First-principles data

Within r2SCAN, Ti2Fe4AlSb [P4/mmm] is found to have a density of 7.69 g/cm3, a formation energy ΔE_cp relative to the most competing phases of 80 meV per atom and an E_coh per atom of 4.50 eV atom⁻¹.

Co36IrB35 [P1] was studied in r2SCAN, where its V/N equals 7.8 A^3/atom.